Compound; System; Method; Remark; Lowest segregation energy relative to the same kind of site in bulk RuAl (negative if bound) [eV]
Ti-decorated Σ9 [1-10] (221) symmetrical tilt GB in CsCl-type RuAl (Ti on Al sites); 1.25 at/nm² of solute; RPBE; "not checked against measurements; the solute's site lies off the boundary plane"; 0.05